Co2GeO3 (space group P-1) (T = 600 K) was studied in r2SCAN+U, where its lattice thermal conductivity (κ_l) along [100] equals 2.5 W/(m·K), its κ_L along b equals 1.9 W/(m·K) and its c-axis lattice thermal conductivity equals 2.8 W/(m·K).
MnZnMg2O4 (space group I-42m) (T = 300 K) was studied in r2SCAN+U, where its frequency below which phonons contribute 50% of κ_L equals 89 1/cm and its frequency below which phonons contribute 90% of κ_L equals 226 1/cm.